Simulation summary

r2SCAN+rVV10 run on RbSmTe2 (R-3m) finished: vibrational free energy (50 K) = 15 meV/atom, vibrational free energy (100 K) = 7 meV/atom, vibrational free energy (200 K) = -25 meV/atom, vibrational free energy (298 K) = -69 meV/atom, vibrational free energy (600 K) = -249 meV/atom, vibrational free energy (1000 K) = -548 meV/atom
DFT (r2SCAN) run on Li2MgGeO4 (Pmn21) finished: vibrational free energy (50 K) = 79 meV/atom, vibrational free energy (100 K) = 78 meV/atom, vibrational free energy (200 K) = 72 meV/atom, vibrational free energy (298 K) = 61 meV/atom, vibrational free energy (600 K) = -9 meV/atom, vibrational free energy (1000 K) = -156 meV/atom
DFT (r2SCAN) run on Zn(OH)2 (P212121) finished: vibrational free energy (50 K) = 164 meV/atom, vibrational free energy (100 K) = 163 meV/atom, vibrational free energy (200 K) = 155 meV/atom, vibrational free energy (298 K) = 143 meV/atom, vibrational free energy (600 K) = 77 meV/atom, vibrational free energy (1000 K) = -55 meV/atom
r2SCAN+U run on BaTm2NiO5 (Immm) finished: vibrational free energy (50 K) = 52 meV/atom, vibrational free energy (100 K) = 50 meV/atom, vibrational free energy (200 K) = 37 meV/atom, vibrational free energy (298 K) = 16 meV/atom, vibrational free energy (600 K) = -89 meV/atom, vibrational free energy (1000 K) = -285 meV/atom
r2SCAN+rVV10 run on wurtzite ZnTe (P63mc) finished: vibrational free energy (50 K) = 23 meV/atom, vibrational free energy (100 K) = 17 meV/atom, vibrational free energy (200 K) = -9 meV/atom, vibrational free energy (298 K) = -46 meV/atom, vibrational free energy (600 K) = -203 meV/atom, vibrational free energy (1000 K) = -470 meV/atom
DFT (r2SCAN) run on BaFe2Al9 (P6/mmm) finished: vibrational free energy (50 K) = 43 meV/atom, vibrational free energy (100 K) = 41 meV/atom, vibrational free energy (200 K) = 28 meV/atom, vibrational free energy (298 K) = 5 meV/atom, vibrational free energy (600 K) = -104 meV/atom, vibrational free energy (1000 K) = -309 meV/atom
DFT (r2SCAN) run on CsXeF7 (P213) finished: vibrational free energy (50 K) = 43 meV/atom, vibrational free energy (100 K) = 38 meV/atom, vibrational free energy (200 K) = 18 meV/atom, vibrational free energy (298 K) = -11 meV/atom, vibrational free energy (600 K) = -139 meV/atom, vibrational free energy (1000 K) = -367 meV/atom
DFT (r2SCAN) run on hexagonal Ru3LaB2 (P6/mmm, No. 191) finished: vibrational free energy (50 K) = 46 meV/atom, vibrational free energy (100 K) = 43 meV/atom, vibrational free energy (200 K) = 28 meV/atom, vibrational free energy (298 K) = 3 meV/atom, vibrational free energy (600 K) = -111 meV/atom, vibrational free energy (1000 K) = -321 meV/atom
DFT (r2SCAN) run on A15 IrV3 finished: vibrational free energy (50 K) = 41 meV/atom, vibrational free energy (100 K) = 39 meV/atom, vibrational free energy (200 K) = 27 meV/atom, vibrational free energy (298 K) = 4 meV/atom, vibrational free energy (600 K) = -106 meV/atom, vibrational free energy (1000 K) = -311 meV/atom
r2SCAN+rVV10 run on trigonal SnBa2Te3 (P-3m1, No. 164) finished: vibrational free energy (50 K) = 12 meV/atom, vibrational free energy (100 K) = 2 meV/atom, vibrational free energy (200 K) = -33 meV/atom, vibrational free energy (298 K) = -81 meV/atom, vibrational free energy (600 K) = -273 meV/atom, vibrational free energy (1000 K) = -587 meV/atom
r2SCAN+U run on rhombohedral TiFeBiSrO6 (R3, No. 146) finished: vibrational free energy (50 K) = 58 meV/atom, vibrational free energy (100 K) = 56 meV/atom, vibrational free energy (200 K) = 45 meV/atom, vibrational free energy (298 K) = 26 meV/atom, vibrational free energy (600 K) = -69 meV/atom, vibrational free energy (1000 K) = -253 meV/atom
r2SCAN+rVV10 run on orthorhombic CdCa2As2 (Cmc2_1, No. 36) finished: vibrational free energy (50 K) = 26 meV/atom, vibrational free energy (100 K) = 22 meV/atom, vibrational free energy (200 K) = 0.0 meV/atom, vibrational free energy (298 K) = -33 meV/atom, vibrational free energy (600 K) = -178 meV/atom, vibrational free energy (1000 K) = -429 meV/atom